Calculated properties

RPBE ΔSCF on r²SCAN+rVV10 geometries gives a surface W atom (bonded to 10 W, and to Cl of the adsorbate; level with the adsorbate-free surface's top heavy atom; one of 3 alike) beside adsorbed atomic Cl on pristine tungsten (110) substrate (surface coverage 0.88 nm⁻²) (remark: its lab check passed, but had no case like this) a core-level W 4f7/2 binding energy (from the Fermi level, calibrated to one measured line) of 31.26 eV and a core-level W 4f7/2 binding-energy shift (relative to the substrate's own line) of -0.13 eV.